Simulation summary

formula & symmetry & system & method & work function φ [eV] \\
\hline
(100) tetragonal Al$_3$Co$_4$Si surface & P4/mmm & 4 Co termination above Al$_3$Si & DFT (r2SCAN) & 4.25 \\
(110) orthorhombic RuTiGe surface & Ima2 & Ti termination above Ru & DFT (r2SCAN) & 4.06 \\
(111) cubic Cr$_2$AlSe$_4$ surface & Fd-3m & a half layer of Cr termination above Al & DFT (r2SCAN) & 4.33 \\
(001) tetragonal Ir$_2$CaGe$_2$ surface & I4/mmm & Ge termination above 2 Ir & DFT (r2SCAN) & 4.73 \\
(0001) trigonal Pd$_{25}$Ge$_9$ surface & P-3 & 3 Pd termination above 2 Pd & DFT (r2SCAN) & 4.51 \\
(100) cubic Os$_6$La$_4$O$_{19}$ surface & I23 & 2 O termination above O & DFT (r2SCAN) & 4.63 \\
(0001) trigonal Ga$_3$Sc$_9$O$_2$ surface & P-3m1 & Sc$_3$Ga termination above O & DFT (r2SCAN) & 3.72 \\
(001) tetragonal NiCo$_4$Sc$_5$ surface & P4/mmm & Sc termination above Co & DFT (r2SCAN) & 3.47 \\
(321) tetragonal Pt$_{11}$Zr$_9$ surface & I4/m & Pt termination above Pt and Zr$_2$Pt$_2$ & DFT (r2SCAN) & 3.94 \\
Nb7B6C3 & Cmmm & (001) surface, ending in Nb5C2 over Nb2B6C & DFT (r2SCAN) & 4.23 \\
(100) CsCl-type RhYb surface & - & a half layer of Rh termination above Yb & DFT (r2SCAN) & 3.81 \\
BaCa2Mg9 & R-3m & (0001) surface, ending in BaMg2 over 3 Mg & DFT (r2SCAN) & 3.34 \\
(100) C15 Ni$_2$Ca surface & Fd-3m & a half layer of Ca termination above 2 Ni & DFT (r2SCAN) & 3.02 \\
(210) cubic Ti$_4$CN$_3$ surface & Pm-3m & Ti$_2$CN termination above Ti$_2$N$_2$ & DFT (r2SCAN) & 3.27 \\
(130) orthorhombic BiNb$_5$ surface & Cmmm & a half layer of Nb termination above Nb and Nb$_2$Bi & DFT (r2SCAN) & 3.65 \\
(001) monoclinic Sc$_5$SiTe$_5$ surface & C2/m & a half layer of Te termination above Te and Sc & r2SCAN+rVV10 & 4.56 \\
(101) tetragonal PdCoP surface & P4/nmm & Pd termination above Co & DFT (r2SCAN) & 4.71 \\
(111) inverse Heusler CoFe$_2$Ge surface & - & Fe termination above Co & DFT (r2SCAN) & 4.09 \\
(11-1) monoclinic CeSrI$_4$ surface & C2/c & a half layer of I termination above I & DFT (r2SCAN) & 3.11 \\
(110) cubic In$_2$Y$_6$C surface & Fm-3m & a half layer of Y termination above Y$_2$In$_2$C & DFT (r2SCAN) & 3.21 \\
(001) τ4-Al$_3$FeSi$_2$ surface & Pbcn & Al termination above Si & DFT (r2SCAN) & 4.30 \\
BaZn2Al2 & I4/mmm & (001) surface, ending in half a plane of Ba over Zn & DFT (r2SCAN) & 1.65 \\
(100) monoclinic WTa surface & C2/m & WTa termination above WTa & DFT (r2SCAN) & 4.03 \\
(100) tetragonal Rh$_4$Sc$_5$Si$_{10}$ surface & P4/mbm & a half layer of ScSi$_2$ termination above Rh, Si, Sc, Si, Si, Sc, Si, Rh, Rh, Si, Sc, Si, Si, Sc, Si, Rh, ScSi$_2$ and Rh & DFT (r2SCAN) & 4.18 \\
(001) tetragonal CoZr$_2$H$_5$ surface & P4/ncc & CoH (out of CoH$_2$) termination above 4 H & DFT (r2SCAN) & 3.79 \\
Co4Ga3Al & P4/mmm & (100) surface, ending in 4 Co over Ga3Al & DFT (r2SCAN) & 4.40 \\
(101) tetragonal Co$_2$PrB$_2$C surface & I4/mmm & a half layer of Pr termination above Co & DFT (r2SCAN) & 2.30 \\
(010) orthorhombic Ir$_2$LaB$_2$ surface & Fddd & B termination above LaIr$_2$ & DFT (r2SCAN) & 3.98 \\
(10-10) hexagonal Al$_3$CuY$_8$ surface & P6$_3$mc & a half layer of Y termination above Y & DFT (r2SCAN) & 2.99 \\
(0001) rhombohedral Au$_3$PdMg$_4$ surface & R-3m & Mg termination above Au and Mg & DFT (r2SCAN) & 3.37 \\
(101) tetragonal ordered GaSb$_{0.5}$P$_{0.5}$ surface & I-42d & Ga termination above P & DFT (r2SCAN) & 4.99 \\
(0001) trigonal Al$_2$EuGe$_2$ surface & P-3m1 & Al termination above Ge & DFT (r2SCAN) & 4.29 \\